Computed values

Crystal & Space group & Functional & ΔE$_f$ [eV/atom] \\
\hline
tetragonal Hf$_3$Zr$_2$Si$_4$ & P4$_1$2$_1$2, No. 92 & r²SCAN & -0.9 \\